InGaZnO4 quenched into the amorphous state at 270 K ps⁻¹, O atom (of a hydroxyl; neighbours Ga at 1.87 Å (which has 4 O), In at 2.26 Å (6 O); H at 0.983 Å; 0.98 Å from the defect) at interstitial H (charge +1; as a hydroxyl; nearest metals Ga at 2.4 Å, Ga at 2.6 Å, In at 2.7 Å, In at 2.8 Å and Ga at 2.9 Å) by r2SCAN with a full core hole (remark: such values missed their lab check; a learned potential made the glass) → O K-edge absorption onset shift relative to the same atom without the defect 2.11 eV, change in oxygen K-edge X-ray absorption centroid energy from that of the same atom without the defect 1.02 eV
C2H4 adsorbed on the clean Rh(111) surface, 1.01 intact molecules per nm² by RPBE (remark: the same calculation in r2SCAN+rVV10 missed its lab check) → adsorbate binding energy Eb (more negative = stronger binding) -0.57 eV
diamond cubic Si (Fd-3m), substitutional magnesium impurity, total spin moment of 2 μB in the 0 charge state and 1 μB in the -1 charge state by HSE06 (remark: the spin is unsure; such energies were too low in their lab check) → vertical emission energy for recombination of a conduction band electron with the defect in charge state 0 0.53 eV, vertical optical transition energy for electron ionization at q = -1 0.80 eV, Eem^vert (h⁺ capture, initial q = -1) 0.34 eV, E_opt (vertical), hole photoionization to the valence band from charge 0 0.61 eV
HfZrO4 (Pc), Ga migration by the interstitial mechanism, an ordered alloy, path: the lowest for long-range travel along one line, charge +3 by PBEsol (remark: not checked against measurements) → E_mig 1.93 eV
aqueous oxidation of the Si-H bond of Si-H on the dimer of a nine-atom cage cut from Si(100) and capped with H (a cluster model of silicon) by H2O2, 3 additional explicit water molecules, 1 M etchant, stepwise oxidation by B3LYP-D4/C-PCM (remark: this method missed its lab check) → Gibbs free energy rise ΔG (25 °C, between the two barrier-defining points of ωB97M-V) 134.0 kJ/mol
a-Si3N4 surface bearing 4.3 NH2 groups and 4.3 NH groups per nm², reaction N-H* + Ru(dmpd)2 → N-Ru(dmpd)* + Hdmpd (Ru(dmpd)2 = bis(2,4-dimethylpentadienyl)ruthenium) at a full inhibitor layer of acetylacetone (enol) (bound by Hacac + NH2* → C5H7O2* + NH3; 3.4 per nm²), 1.16 nm² periodic slab model by r2SCAN+rVV10 (remark: not checked against measurements; from a constrained structure, not a true saddle; its edge-sharing tetrahedra may be unusually reactive; one patch of a glass that a learned potential made; the slab has a lower form) → transition-state level, with the zero of energy at the separated reactants 9.03 eV, ΔE‡ (from the adsorbed state) 9.71 eV, shift of the transition-state energy by the inhibitor, inhibited less uninhibited surface, each at its best site 8.74 eV
the reaction SiBrCl3* → SiCl3* + Br* on Si-terminated TaSi2(10-12) by rev-vdW-DF2 → Si-Br bond length in the transition state (breaking bond) 2.36 angstrom, imaginary frequency of the transition state (magnitude, rigid slab) 88 1/cm, net Bader charge of the adsorbate at the transition state -0.21 e, zero-point energy contribution to the forward activation barrier -0.02 eV
amorphous 10:1:1 indium-gallium-zinc oxide, O atom (bonded to 4 In at 2.10 to 2.52 Å), melt-quench model no. 3, without defects by HSE06 on r2SCAN geometries (remark: such values missed their lab check; a learned potential made the glass) → electric quadrupole coupling constant C_Q of the O-17 nucleus 2.76 MHz
Al (Fm-3m), 1/2⟨110⟩ edge dislocation with an F interstitial, b = 1/2⟨110⟩, ξ ∥ ⟨112⟩, (111) glide plane, defect repeated periodically every 9.8 Å along the line by PBEsol → nearest-neighbor distance of F at the dislocation core 1.84 angstrom, Löwdin atomic charge of F at the dislocation core -0.42 e, distance of the lowest-energy site from the dislocation core centre 1.0 angstrom, ΔV/V (Voronoi) of its most favorable site in the clean core 4.2 %
gas-phase reaction LaCp2Me → LaCp2 + Me by CCSD(T)//PBE0-D3(BJ) (remark: not checked against measurements; a large T1 diagnostic) → bond strength as the dissociation enthalpy at T = 298 K 267.5 kJ/mol
GaN(10-10) clean surface, reaction AsH3(g) → AsH2* + H* (dissociative adsorption; AsH2 goes to the Ga atom and H to the N atom) at two bonded surface atoms (bare Ga and bare N), 1.32 nm² simulation cell by HSE06-D3(BJ)//r2SCAN+rVV10 (remark: r2SCAN+rVV10 missed its lab check on barriers; a higher saddle may lie on the way) → transition-state energy relative to the adsorbed state 0.78 eV, ΔE‡ measured from the infinitely separated reactants -0.23 eV, reverse activation energy 2.52 eV
dehydrated amorphous SiO2 with 1.4 free OH groups per nm² and strained, exposed Si atoms, tricarbonyl(trimethylenemethane)ruthenium adsorbed on a full inhibitor layer of aniline (bound by aniline → C6H6N* + H*; 1.4 per nm²), at a gas pressure of 10 Pa, in a 1.45 nm² simulation cell by transition-state theory on optB88-vdW//r2SCAN+rVV10 (remark: not checked against measurements; one patch of a glass that a learned potential made; the slab has a lower form; with estimated vibrations) → common logarithm of the fraction of sites occupied by the intact molecule at equilibrium at 250 °C, disregarding reactions -6.2